When InCu3Te4 (P-4m2) is calculated with r²SCAN+rVV10, the interband ε2 averaged over 800–2500 nm is 15.
We ran DFT-HSE06 on VZrO4 (I41/a) and found that its calculated minimum direct energy gap is 2.17 eV.
We ran r²SCAN+rVV10 on K2As2P (Fmmm) and found that its Vzz(As) is -19.6 ×10²¹ V/m², its electric field gradient asymmetry η at the arsenic nucleus is 0.61, its magnitude of the As quadrupole coupling constant is 147 MHz, its maximum arsenic nuclear quadrupole resonance (NQR) frequency is 78.1 MHz, its Vzz(P) is -7.19 ×10²¹ V/m² and its electric field gradient asymmetry η at the phosphorus nucleus is 0.84.
We ran DFT-HSE06 on TcNiI6 (P-31m) and found that its calculated minimum direct energy gap is 1.60 eV.
We ran DFT-r2SCAN on RhKGeO4 (Imma) and found that its enthalpy of formation is -1.41 eV/atom.
When Pt6Ca2B (Fm-3m) is calculated with DFT-r2SCAN, the average volume per atom is 15.9 Å³ per atom.
When Sn2BaTe3 (P-3m1) is calculated with r²SCAN+rVV10, the B0 is 41 GPa.
When Hg2BaNa6 (P4/mmm) is calculated with DFT-r2SCAN, the shortest Hg–Hg bond length is 3.00 Å, the minimum sodium–mercury bond distance d_min is 3.17 Å, the shortest Na–Na bond length is 3.43 Å and the minimum barium–mercury bond distance d_min is 3.75 Å.